DFT-r2SCAN predicts that Al$_3$ScN$_4$ (P3m1) (remark: doubtful: it includes the strain energy of another functional's geometry) has a formation enthalpy of -1.60 eV per atom.
DFT (LDA) predicts that PbSi$_4$C$_5$ (R3m) has a formation enthalpy of 0.25 eV per atom.
DFT-PBEsol gives ZrHfSi4 (P2/c) a formation enthalpy of -0.64 eV per atom.
MACE-MPA-0 (machine-learned potential) predicts that K$_3$IBr$_2$ (P-3m1) has a formation enthalpy of -1.80 eV per atom.
rev-vdW-DF2 gives PbSi5C3Ge3 (P3m1) a formation enthalpy of 0.17 eV per atom.
DFT-PBE predicts that MoSSe (P-3m1) (remark: doubtful: it includes the strain energy of another functional's geometry) has a formation enthalpy of -0.76 eV per atom.
r2SCAN+D3(BJ) predicts that BiSe$_3$ (P4/mmm) (remark: doubtful: it includes the strain energy of another functional's geometry) has a formation enthalpy of 0.25 eV per atom.
DFT-PBEsol gives ThCo2H2 (P6/mmm, #191) a formation enthalpy of -0.31 eV per atom.
DFT-PBE predicts that Cs2LiBiBr6 (P4/mmm) (remark: doubtful: it includes the strain energy of another functional's geometry) has a formation enthalpy of -1.40 eV per atom.
DFT-r2SCAN gives Sn$_2$YKO$_6$ (P4/mmm) (remark: doubtful: it includes the strain energy of another functional's geometry) a formation enthalpy of -2.31 eV per atom.
DFT-PBE gives Hf2Ta3C5 (C2/m) a formation enthalpy of -0.81 eV per atom.
DFT-PBEsol predicts that GeSi5C6 (P3m1) has a formation enthalpy of -0.16 eV per atom.